Relaxed structures from a DFT study of Re on In's site in In2O3 (Ia-3)

They can include metastable forms and reference structures, such as a clean host or a free molecule. Learned potentials proposed many of the starting structures, and made any amorphous part.

A periodic cell (In63O96Re, charge +1, net moment 3 μB), relaxed in HSE06:
160
Lattice="0 -10.157 -10.157 0 -10.157 10.157 -10.157 0 10.157" pbc="T T T"
In -2.192 -10.167 -7.611
O -0.974 -11.579 -6.456
O -1.413 -8.81 -6.088
In -2.545 -12.357 -5.078
In 0 -5.079 -5.079
O -1.419 -13.891 -4.11
O -3.651 -8.814 -4.118
O -4.111 -11.577 -3.734
O -1.347 -11.128 -3.676
O -0.969 -6.502 -3.74
In 0.001 -12.7 -2.883
In -2.2 -15.235 -2.545
In -2.883 -10.156 -2.543
In -2.194 -5.083 -2.544
In -0.01 -17.768 -2.192
In -5.079 -12.702 -2.2
O -3.734 -14.268 -1.419
O -6.456 -11.13 -1.422
O -1.345 -9.187 -1.423
O -0.971 -13.832 -1.346
O -4.109 -8.74 -1.348
O -0.957 -3.653 -1.347
O -1.422 -16.613 -0.974
O -3.675 -11.504 -0.971
O -1.417 -6.417 -0.97
In -0.005 -15.238 0.003
In -2.543 -13.04 0.001
In -7.611 -12.349 -0.01
In -5.081 -10.154 -0.005
In 0 -10.157 0
In -2.538 -7.961 -0.002
In -5.078 -5.078 0
In -2.531 -2.883 -0.018
Re 0 0 0
O -1.329 -1.281 0.882
O -3.653 -16.581 0.976
O -1.423 -11.502 0.97
O -6.504 -8.81 0.958
O -3.655 -6.417 0.969
O -0.882 -18.985 1.281
O -4.117 -13.808 1.343
O -6.088 -11.57 1.346
O -8.876 -11.039 1.329
O -0.97 -8.734 1.345
O -4.099 -3.647 1.338
O -1.348 -14.266 1.417
O -3.74 -9.187 1.417
O -6.427 -6.049 1.424
O -1.346 -4.069 1.413
In -0.002 -12.695 2.196
In -5.074 -7.613 2.194
In -2.885 -15.229 2.543
In -2.196 -10.155 2.538
In -7.274 -10.139 2.531
In -2.884 -5.07 2.537
In -5.086 -12.693 2.884
In -10.139 -7.626 2.883
In -0.001 -7.614 2.883
In -5.085 -2.543 2.885
O -1.338 -16.215 3.647
O -4.106 -16.653 3.735
O -6.422 -14.263 3.661
O -9.181 -13.81 3.734
O -0.97 -11.574 3.74
O -3.74 -11.126 3.655
O -8.81 -9.199 3.653
O -6.049 -8.732 3.73
O -4.106 -6.497 3.732
O -1.343 -6.039 3.651
O -6.425 -4.106 3.66
O -3.734 -0.976 3.653
O -3.66 -13.889 4.106
O -6.51 -11.495 4.099
O -1.417 -8.808 4.109
O -8.733 -6.427 4.108
O -3.661 -3.735 4.106
In -2.536 -17.43 5.071
In -5.076 -15.233 5.081
In -7.614 -13.042 5.085
In -2.544 -12.351 5.074
In -10.154 -10.162 5.076
In -5.078 -10.157 5.078
In -0.003 -10.152 5.081
In -7.613 -7.963 5.083
In -2.543 -7.272 5.072
In -5.081 -5.081 5.076
In 0 -5.078 5.078
In -7.621 -2.884 5.086
In -5.079 0 5.078
O -1.424 -13.887 6.049
O -8.74 -11.506 6.048
O -6.496 -16.579 6.051
O -3.647 -8.819 6.058
O -6.497 -6.425 6.051
O -6.051 -13.817 6.425
O -4.108 -11.581 6.427
O -9.186 -8.74 6.417
O -0.976 -6.504 6.423
O -6.051 -3.661 6.422
O -6.423 -19.338 6.504
O -3.732 -16.208 6.497
O -8.814 -14.275 6.506
O -1.347 -11.115 6.504
O -6.417 -9.188 6.502
O -3.735 -6.051 6.496
O -8.819 -4.099 6.51
In -5.072 -17.771 7.272
In -0.018 -12.688 7.274
In -5.071 -7.621 7.273
In -7.273 -15.243 7.62
In -7.961 -10.159 7.619
In -2.883 -10.175 7.626
In -7.272 -5.085 7.614
In -5.083 -12.701 7.963
In -10.155 -7.619 7.961
O -8.811 -16.245 8.744
O -3.73 -14.265 8.733
O -6.417 -11.127 8.74
O -8.809 -6.048 8.74
O -6.058 -16.667 8.819
O -9.187 -11.58 8.812
O -1.281 -9.275 8.828
O -4.069 -8.744 8.811
O -6.04 -6.506 8.814
O -9.275 -1.329 8.876
O -6.502 -13.897 9.188
O -3.653 -11.504 9.199
O -8.734 -8.812 9.187
O -6.504 -3.733 9.181
O -8.828 -19.033 9.275
In -7.626 -17.431 10.175
In -7.619 -12.353 10.159
In -5.076 -10.16 10.162
In -2.546 -7.965 10.166
In -7.614 -7.274 10.156
In -10.152 -5.076 10.154
In -5.079 -5.078 10.157
O -8.74 -13.897 11.127
O -6.482 -8.81 11.128
O -8.735 -3.701 11.131
O -9.2 -16.661 11.503
O -6.048 -11.574 11.505
O -9.186 -6.482 11.503
O -8.812 -11.127 11.58
O -3.701 -9.183 11.579
O -6.423 -6.046 11.576
In -10.147 -2.546 12.349
In -5.078 -7.612 12.357
In -7.963 -15.231 12.701
In -7.274 -10.158 12.7
In -7.957 -5.078 12.702
O -8.81 -9.186 13.833
O -9.188 -13.812 13.897
O -6.046 -8.737 13.891
O -6.506 -11.499 14.274
O -8.738 -6.423 14.267
In -7.612 -7.957 15.235
O -8.744 -11.504 16.245
O -9.183 -8.735 16.613
In -7.965 -10.147 17.768

A periodic cell (In63O96Re, charge +2, net moment 2 μB), relaxed in HSE06:
160
Lattice="0 -10.157 -10.157 0 -10.157 10.157 -10.157 0 10.157" pbc="T T T"
In -2.199 -10.156 -7.609
In 0 -7.617 -7.268
O -0.973 -11.575 -6.423
O -1.435 -8.814 -6.043
In -2.534 -12.361 -5.081
In -0.002 -10.159 -5.071
O -1.417 -13.896 -4.102
O -3.731 -8.807 -4.104
O -4.125 -11.572 -3.735
O -1.361 -11.13 -3.656
O -0.964 -6.489 -3.74
In -2.191 -15.237 -2.543
In -2.896 -10.157 -2.539
In -2.191 -5.077 -2.536
In -0.028 -17.767 -2.222
In -5.051 -12.731 -2.216
O -6.553 -11.039 -1.53
O -3.725 -14.27 -1.418
O -1.361 -9.183 -1.422
O -0.964 -13.825 -1.339
O -4.125 -8.741 -1.343
O -0.958 -3.639 -1.323
O -1.417 -16.586 -0.978
O -3.731 -11.506 -0.974
O -1.417 -6.418 -0.976
In -5.076 -15.233 0.006
In -0.003 -15.249 0.007
In -2.543 -13.042 0.002
In -7.63 -12.358 0.019
In -0.002 -10.155 -0.007
In -5.073 -10.133 0.016
In -2.534 -7.953 0.003
In -0.003 -5.086 0.007
In -2.549 -2.885 0.006
In -0.036 -0.028 0.011
O -6.527 -8.81 0.947
O -3.657 -16.576 0.977
O -1.435 -11.5 0.965
O -3.657 -6.419 0.968
O -1.426 -1.351 0.974
O -0.953 -18.897 1.33
O -4.114 -13.808 1.34
O -6.059 -11.561 1.298
O -0.973 -8.739 1.345
O -4.105 -3.655 1.344
O -1.341 -14.266 1.424
O -8.822 -11.122 1.391
O -3.742 -9.175 1.422
O -6.412 -6.042 1.423
O -1.344 -4.11 1.422
In 0 -12.697 2.19
In -5.077 -7.608 2.199
In -0.012 -2.551 2.205
In -2.884 -15.235 2.539
In -2.199 -10.158 2.531
In -7.286 -10.15 2.54
In -2.881 -5.078 2.539
In -5.081 -12.694 2.874
In -0.012 -7.606 2.873
In -5.077 -2.549 2.879
O -3.731 -11.131 3.648
O -4.114 -16.663 3.739
O -1.341 -16.205 3.654
O -6.422 -14.268 3.659
O -9.182 -13.818 3.734
O -0.953 -11.574 3.748
O -8.821 -9.184 3.657
O -6.055 -8.738 3.721
O -4.105 -6.502 3.734
O -1.344 -6.047 3.657
O -6.412 -4.114 3.655
O -3.742 -0.981 3.656
O -3.657 -13.895 4.102
O -6.497 -11.504 4.084
O -1.427 -8.806 4.105
O -8.737 -6.406 4.105
O -3.657 -3.738 4.111
In -2.543 -17.429 5.076
In -5.076 -15.237 5.072
In -0.003 -15.222 5.071
In -7.615 -13.042 5.08
In -2.542 -12.36 5.069
In -5.075 -10.156 5.072
In -0.036 -10.129 5.068
In -7.619 -7.96 5.079
In -2.549 -7.272 5.073
In -5.07 -5.095 5.074
In -0.003 -5.071 5.072
In -7.578 -2.906 5.078
In -5.072 -0.024 5.062
O -8.738 -11.51 6.05
O -6.486 -16.638 6.065
O -1.416 -13.885 6.057
O -3.647 -8.821 6.053
O -6.506 -6.418 6.053
O -6.047 -13.834 6.421
O -4.087 -11.58 6.418
O -9.185 -8.74 6.421
O -0.958 -6.518 6.402
O -6.038 -3.673 6.42
O -3.725 -16.201 6.496
O -8.812 -14.284 6.51
O -1.296 -11.131 6.5
O -6.415 -9.187 6.494
O -3.729 -6.055 6.502
O -8.805 -4.016 6.497
O -6.554 -19.432 6.609
In -5.051 -17.739 7.294
In -10.154 -12.698 7.279
In -0.028 -12.703 7.301
In -5.077 -7.619 7.279
In -7.274 -15.242 7.618
In -7.957 -10.157 7.618
In -2.877 -10.157 7.618
In -7.274 -5.072 7.617
In -5.077 -12.695 7.956
In -10.154 -7.616 7.957
O -8.806 -16.298 8.739
O -3.729 -14.259 8.733
O -6.415 -11.127 8.741
O -1.297 -9.183 8.736
O -8.812 -6.03 8.725
O -9.145 -1.326 8.738
O -6.039 -16.641 8.815
O -9.185 -11.574 8.814
O -4.087 -8.733 8.818
O -6.047 -6.48 8.815
O -8.574 -19.14 9.001
O -6.506 -13.896 9.183
O -3.648 -11.493 9.182
O -8.738 -8.804 9.186
O -6.486 -3.676 9.171
In -7.578 -17.408 10.157
In -5.07 -15.219 10.161
In -7.619 -12.354 10.156
In -5.075 -10.158 10.164
In -2.542 -7.954 10.167
In -7.615 -7.271 10.156
O -8.737 -13.908 11.13
O -8.742 -3.729 11.123
O -6.497 -8.81 11.151
O -9.17 -16.69 11.48
O -6.055 -11.576 11.515
O -9.182 -6.496 11.502
O -8.821 -11.13 11.578
O -3.731 -9.183 11.587
O -6.422 -6.046 11.577
In -5.081 -7.619 12.362
In -7.957 -15.235 12.696
In -7.286 -10.164 12.696
In -7.959 -5.078 12.696
O -8.822 -9.192 13.844
O -9.17 -13.781 13.912
O -6.059 -8.753 13.937
O -6.527 -11.504 14.289
O -8.742 -6.428 14.269
In -7.63 -7.955 15.217
O -8.575 -11.331 16.392
O -9.145 -8.831 16.655
Re -7.947 -10.157 17.775

A periodic cell (In63O96Re, charge +3, net moment 1 μB), relaxed in HSE06:
160
Lattice="0 -10.157 -10.157 0 -10.157 10.157 -10.157 0 10.157" pbc="T T T"
In -2.195 -10.154 -7.614
O -0.968 -11.577 -6.423
O -1.399 -8.817 -6.046
In 0 -15.224 -5.078
In -2.541 -12.363 -5.084
In 0 -10.168 -5.078
O -1.431 -13.898 -4.118
O -3.654 -8.82 -4.066
O -4.102 -11.593 -3.73
O -1.338 -11.138 -3.656
O -0.978 -6.506 -3.732
In 0 -12.696 -2.886
In -2.185 -5.068 -2.562
In -2.191 -15.229 -2.542
In -2.87 -10.175 -2.541
In -0.002 -17.782 -2.193
In -5.073 -12.715 -2.203
O -6.445 -11.15 -1.451
O -3.735 -14.272 -1.438
O -1.353 -9.172 -1.421
O -0.97 -13.809 -1.341
O -4.108 -8.732 -1.254
O -0.963 -3.654 -1.346
O -1.405 -16.573 -0.962
O -1.434 -6.386 -0.968
O -3.67 -11.482 -0.949
In -5.153 -10.18 -0.085
In -2.515 -7.909 -0.054
In -2.54 -13.048 0
In -7.641 -12.375 -0.024
In -0.017 -10.166 -0.008
In -2.516 -2.861 -0.024
O -3.663 -16.577 0.975
O -1.457 -11.48 0.987
O -6.398 -8.738 0.997
O -3.76 -6.498 0.997
O -1.42 -1.341 0.978
O -0.944 -18.877 1.343
O -4.105 -13.813 1.333
O -6.038 -11.532 1.322
O -4.119 -3.703 1.322
O -1.322 -14.266 1.418
O -8.812 -11.131 1.406
O -1.113 -8.736 1.353
O -1.345 -4.105 1.406
O -3.936 -8.922 1.736
O -6.221 -6.314 1.737
In 0 -12.696 2.193
In 0 -2.539 2.2
Re -5.078 -7.618 2.252
In -2.881 -15.237 2.538
In -7.299 -10.192 2.516
In -2.858 -5.044 2.516
In -2.138 -10.18 2.604
In -5.068 -12.696 2.864
In -10.15 -7.618 2.881
In -0.007 -7.617 2.881
In -5.089 -2.539 2.864
O -1.339 -16.212 3.646
O -3.732 -11.093 3.621
O -5.961 -8.608 3.571
O -4.195 -6.627 3.571
O -6.426 -4.142 3.621
O -4.109 -16.65 3.749
O -6.424 -14.235 3.66
O -9.189 -13.815 3.734
O -8.739 -9.164 3.674
O -1.418 -6.072 3.674
O -3.733 -1 3.66
O -0.955 -11.591 3.753
O -3.66 -13.874 4.101
O -6.478 -11.444 4.086
O -1.393 -8.818 4.125
O -8.765 -6.418 4.125
O -3.679 -3.791 4.086
In -2.543 -17.441 5.082
In -5.077 -15.226 5.087
In -0.025 -15.23 5.09
In -7.616 -13.029 5.073
In -2.528 -12.36 5.082
In -5.054 -10.194 5.101
In -7.683 -7.93 5.133
In -2.474 -7.305 5.133
In -5.103 -5.042 5.101
In -7.629 -2.875 5.082
In -5.08 -0.009 5.087
O -1.423 -13.891 6.05
O -8.726 -11.495 6.039
O -3.667 -8.815 6.021
O -6.49 -6.421 6.021
O -6.503 -16.572 6.091
O -6.055 -13.8 6.427
O -4.092 -11.582 6.414
O -6.433 -9.181 6.409
O -9.2 -8.744 6.437
O -0.957 -6.491 6.437
O -3.724 -6.054 6.408
O -6.065 -3.653 6.414
O -6.411 -19.336 6.52
O -3.746 -16.214 6.52
O -8.819 -14.255 6.501
O -1.341 -11.124 6.498
O -8.816 -4.112 6.498
In -5.078 -17.775 7.287
In 0 -12.696 7.273
In -5.078 -7.618 7.257
In -7.287 -15.217 7.616
In -7.966 -10.163 7.615
In -2.871 -10.159 7.625
In -7.285 -5.077 7.625
In -5.084 -12.677 7.954
In -10.155 -7.611 7.964
O -8.804 -16.22 8.736
O -3.712 -14.242 8.706
O -6.422 -11.119 8.719
O -1.341 -9.177 8.739
O -8.816 -6.058 8.739
O -9.187 -11.583 8.816
O -4.104 -8.733 8.79
O -6.053 -6.503 8.79
O -9.194 -1.424 8.81
O -6.049 -16.66 8.903
O -8.723 -19.006 9.189
O -6.487 -13.91 9.208
O -3.662 -11.497 9.183
O -8.752 -8.819 9.195
O -6.495 -3.738 9.183
In -7.642 -17.484 10.103
In -10.14 -15.226 10.149
In -5.004 -15.212 10.072
In -0.018 -10.17 10.148
In -10.139 -5.066 10.148
In -7.616 -12.344 10.157
In -5.075 -10.145 10.155
In -2.539 -7.952 10.161
In -7.618 -7.283 10.161
In -5.082 -5.09 10.155
O -8.7 -13.913 11.145
O -6.494 -8.816 11.132
O -8.737 -3.737 11.135
O -9.044 -16.656 11.509
O -6.052 -11.58 11.49
O -9.214 -6.516 11.499
O -8.835 -11.127 11.575
O -3.723 -9.183 11.576
O -6.434 -6.053 11.576
In -5.079 -7.618 12.362
In -7.276 -10.155 12.695
In -7.961 -5.082 12.7
In -8.019 -15.212 12.761
O -8.818 -9.18 13.803
O -9.202 -13.801 13.91
O -6.048 -8.742 13.907
O -6.497 -11.519 14.258
O -8.758 -6.418 14.267
In -10.132 -10.162 15.247
In -7.614 -7.951 15.239
O -8.734 -11.502 16.207
O -9.179 -8.73 16.582
In -7.973 -10.167 17.752

A periodic cell (In63O96Re, charge +4), relaxed in HSE06:
160
Lattice="0 -10.157 -10.157 0 -10.157 10.157 -10.157 0 10.157" pbc="T T T"
In -2.199 -10.149 -7.6
In 0 -7.619 -7.263
O -0.972 -11.572 -6.419
O -1.442 -8.817 -6.037
In -2.521 -12.371 -5.085
O -1.418 -13.898 -4.093
O -3.764 -8.799 -4.097
O -4.133 -11.564 -3.743
O -1.367 -11.136 -3.655
O -0.962 -6.48 -3.743
In -2.188 -15.238 -2.546
In -2.894 -10.157 -2.539
In -2.188 -5.076 -2.533
In -0.064 -17.74 -2.239
In -4.984 -12.794 -2.25
O -6.597 -10.987 -1.624
O -3.714 -14.289 -1.406
O -1.367 -9.178 -1.424
O -0.962 -13.834 -1.335
O -4.133 -8.75 -1.336
O -0.959 -3.633 -1.304
O -1.423 -16.588 -0.98
O -3.764 -11.515 -0.982
O -1.418 -6.416 -0.985
In -0.01 -15.251 0.015
In -5.077 -15.234 0.016
In -2.54 -13.045 0.01
In -2.521 -7.943 0.006
In -0.013 -5.102 0.012
In -2.564 -2.893 0.008
In -0.095 -0.075 0.033
In -7.644 -12.407 0.075
In -5.02 -10.126 0.068
O -6.539 -8.815 0.917
O -3.657 -16.571 0.984
O -1.442 -11.497 0.959
O -3.658 -6.419 0.966
O -1.447 -1.37 0.993
O -0.951 -18.903 1.325
O -4.124 -13.8 1.335
O -6.073 -11.552 1.269
O -0.972 -8.742 1.341
O -4.104 -3.655 1.343
O -1.344 -14.264 1.429
O -8.833 -11.121 1.357
O -3.734 -9.159 1.44
O -6.399 -6.03 1.44
O -1.348 -4.118 1.421
In 0 -12.695 2.184
In -5.073 -7.599 2.208
In -0.037 -2.571 2.225
In -2.886 -15.235 2.539
In -2.199 -10.165 2.522
In -7.296 -10.14 2.537
In -2.883 -5.078 2.539
In -5.083 -12.697 2.874
In -0.037 -7.586 2.853
In -5.073 -2.558 2.87
O -1.344 -16.207 3.65
O -3.732 -11.134 3.639
O -6.399 -4.127 3.638
O -3.734 -0.998 3.638
O -4.124 -16.671 3.743
O -6.425 -14.272 3.661
O -9.18 -13.813 3.74
O -8.827 -9.185 3.651
O -6.059 -8.738 3.709
O -4.104 -6.502 3.735
O -1.348 -6.039 3.658
O -0.951 -11.568 3.753
O -3.657 -13.9 4.095
O -6.498 -11.505 4.066
O -1.447 -8.787 4.086
O -8.739 -6.4 4.11
O -3.658 -3.738 4.113
In -0.095 -10.082 5.046
In -7.545 -2.958 5.039
In -5.02 -0.031 5.01
In -2.54 -17.426 5.068
In -5.077 -15.237 5.062
In -0.01 -15.219 5.064
In -7.614 -13.041 5.083
In -2.546 -12.368 5.056
In -10.156 -10.162 5.093
In -5.071 -10.154 5.066
In -7.619 -7.959 5.08
In -2.564 -7.264 5.07
In -5.062 -5.111 5.071
In -0.013 -5.055 5.067
O -6.484 -16.7 6.087
O -1.423 -13.883 6.059
O -8.735 -11.516 6.055
O -3.635 -8.827 6.057
O -6.51 -6.417 6.055
O -6.047 -13.855 6.418
O -4.065 -11.585 6.412
O -9.18 -8.743 6.417
O -0.959 -6.524 6.382
O -6.028 -3.692 6.413
O -3.714 -16.182 6.485
O -8.814 -14.299 6.519
O -1.243 -11.122 6.504
O -6.404 -9.187 6.491
O -3.728 -6.058 6.508
O -8.798 -3.948 6.493
O -6.597 -19.485 6.703
In -4.984 -17.677 7.328
In -10.149 -12.697 7.288
In -0.064 -12.73 7.318
In -5.075 -7.619 7.286
In -7.279 -15.244 7.623
In -7.948 -10.157 7.618
In -2.875 -10.157 7.618
In -7.279 -5.07 7.613
In -5.075 -12.695 7.949
In -10.149 -7.616 7.947
O -8.799 -16.366 8.742
O -3.728 -14.256 8.727
O -6.405 -11.127 8.745
O -1.243 -9.192 8.731
O -8.814 -6.015 8.717
O -9.115 -1.31 8.708
O -6.028 -16.622 8.823
O -9.18 -11.571 8.818
O -4.065 -8.729 8.823
O -6.047 -6.459 8.818
O -8.456 -19.206 8.915
O -6.484 -3.614 9.149
O -6.51 -13.897 9.18
O -3.635 -11.487 9.178
O -8.735 -8.798 9.181
In -10.156 -10.152 10.142
In -7.545 -17.356 10.197
In -5.062 -15.203 10.165
In -7.619 -12.355 10.155
In -5.071 -10.16 10.169
In -2.546 -7.946 10.179
In -7.614 -7.273 10.153
O -8.739 -13.914 11.126
O -8.76 -3.745 11.14
O -6.498 -8.809 11.17
O -9.17 -16.692 11.482
O -6.059 -11.576 11.527
O -9.18 -6.501 11.496
O -8.827 -11.129 11.585
O -3.732 -9.18 11.597
O -6.425 -6.042 11.575
In -5.083 -7.617 12.361
In -7.967 -15.235 12.696
In -7.296 -10.173 12.698
In -7.959 -5.078 12.696
O -9.17 -13.779 13.91
O -8.833 -9.193 13.879
O -6.073 -8.762 13.967
O -6.539 -11.499 14.319
O -8.76 -6.412 14.252
In -7.644 -7.907 15.16
O -8.456 -11.265 16.477
O -9.115 -8.847 16.684
Re -7.902 -10.157 17.775

A periodic cell (In63O96Re, charge +3, net moment 1 μB), relaxed in HSE06:
160
Lattice="0 -10.157 -10.157 0 -10.157 10.157 -10.157 0 10.157" pbc="T T T"
In -2.202 -10.152 -7.599
O -0.973 -11.573 -6.419
O -1.437 -8.814 -6.042
In -2.531 -12.364 -5.081
In -0.001 -10.16 -5.067
O -1.417 -13.894 -4.1
O -3.747 -8.803 -4.103
O -4.135 -11.569 -3.737
O -1.366 -11.132 -3.655
O -0.961 -6.484 -3.742
In -2.192 -15.233 -2.547
In -2.899 -10.157 -2.54
In -2.192 -5.081 -2.533
In -0.053 -17.751 -2.249
In -5.023 -12.762 -2.227
O -6.585 -11.04 -1.549
O -3.719 -14.278 -1.413
O -1.366 -9.183 -1.425
O -0.961 -13.831 -1.338
O -4.135 -8.746 -1.343
O -0.967 -3.645 -1.308
O -1.42 -16.588 -0.985
O -3.747 -11.512 -0.976
O -1.417 -6.42 -0.98
In -0.007 -15.253 0.008
In -5.077 -15.236 0.011
In -2.541 -13.045 0.006
In -7.64 -12.378 0.034
In -0.001 -10.154 -0.013
In -5.055 -10.132 0.036
In -2.531 -7.95 0.001
In -0.007 -5.096 0.012
In -2.561 -2.894 0.01
In -0.084 -0.075 0.022
O -6.535 -8.81 0.935
O -3.655 -16.574 0.98
O -1.437 -11.5 0.962
O -3.658 -6.42 0.966
O -1.45 -1.367 0.992
O -0.948 -18.906 1.324
O -4.117 -13.805 1.337
O -6.07 -11.557 1.287
O -0.973 -8.741 1.34
O -4.106 -3.656 1.344
O -1.34 -14.266 1.426
O -8.834 -11.116 1.374
O -3.742 -9.171 1.424
O -6.403 -6.034 1.433
O -1.345 -4.116 1.423
In -5.074 -7.607 2.202
In -0.023 -2.562 2.217
In -2.885 -15.236 2.539
In -2.202 -10.162 2.519
In -7.292 -10.147 2.539
In -2.883 -5.079 2.539
In -5.083 -12.695 2.871
In -10.155 -7.619 2.89
In -0.023 -7.595 2.86
In -5.074 -2.551 2.875
O -3.729 -11.134 3.642
O -6.403 -4.124 3.644
O -4.117 -16.667 3.74
O -1.34 -16.206 3.652
O -6.422 -14.268 3.658
O -9.178 -13.816 3.737
O -8.823 -9.183 3.655
O -6.055 -8.738 3.716
O -4.106 -6.501 3.733
O -1.345 -6.042 3.654
O -3.742 -0.987 3.653
O -0.948 -11.565 3.753
O -3.655 -13.898 4.097
O -6.496 -11.503 4.077
O -1.45 -8.791 4.085
O -8.738 -6.401 4.108
O -3.658 -3.737 4.111
In -5.055 -0.025 5.041
In -2.541 -17.426 5.072
In -5.077 -15.236 5.067
In -0.007 -15.218 5.069
In -7.612 -13.04 5.081
In -2.54 -12.366 5.06
In -5.069 -10.155 5.069
In -0.084 -10.083 5.055
In -7.617 -7.96 5.08
In -2.561 -7.263 5.068
In -5.065 -5.104 5.072
In -0.007 -5.061 5.065
In -7.552 -2.941 5.054
O -6.482 -16.653 6.071
O -1.42 -13.883 6.063
O -8.737 -11.513 6.052
O -3.636 -8.825 6.056
O -6.51 -6.417 6.055
O -6.045 -13.837 6.418
O -4.065 -11.581 6.414
O -9.181 -8.742 6.419
O -0.967 -6.513 6.385
O -6.031 -3.686 6.417
O -3.719 -16.193 6.49
O -8.813 -14.292 6.515
O -1.253 -11.128 6.502
O -6.406 -9.188 6.493
O -3.731 -6.057 6.505
O -8.803 -3.966 6.499
O -6.585 -19.432 6.627
In -5.023 -17.709 7.305
In -10.151 -12.697 7.283
In -0.053 -12.721 7.326
In -5.074 -7.622 7.284
In -7.275 -15.242 7.617
In -7.951 -10.157 7.617
In -2.869 -10.157 7.617
In -7.275 -5.072 7.618
In -5.074 -12.693 7.951
In -10.151 -7.617 7.952
O -8.803 -16.348 8.735
O -3.731 -14.258 8.729
O -6.406 -11.127 8.741
O -1.253 -9.187 8.732
O -8.813 -6.022 8.719
O -9.158 -1.32 8.737
O -6.031 -16.628 8.817
O -9.181 -11.572 8.815
O -4.065 -8.733 8.82
O -6.045 -6.478 8.817
O -8.42 -19.172 8.921
O -6.51 -13.897 9.179
O -3.636 -11.489 9.178
O -8.737 -8.802 9.182
O -6.482 -3.661 9.163
In -7.552 -17.374 10.18
In -5.065 -15.21 10.162
In -7.617 -12.355 10.154
In -5.069 -10.159 10.166
In -2.54 -7.949 10.174
In -7.612 -7.274 10.153
O -8.738 -13.914 11.126
O -8.75 -3.733 11.13
O -6.496 -8.812 11.157
O -9.168 -16.693 11.479
O -6.055 -11.576 11.518
O -9.178 -6.499 11.498
O -8.823 -11.131 11.579
O -3.729 -9.181 11.592
O -6.422 -6.047 11.576
In -10.155 -12.695 12.344
In -5.083 -7.619 12.363
In -7.963 -15.236 12.696
In -7.292 -10.167 12.695
In -7.956 -5.079 12.696
O -9.168 -13.779 13.912
O -8.834 -9.198 13.86
O -6.07 -8.757 13.948
O -6.535 -11.504 14.299
O -8.75 -6.424 14.261
In -7.64 -7.936 15.2
O -8.42 -11.3 16.47
O -9.158 -8.838 16.654
Re -7.904 -10.157 17.774
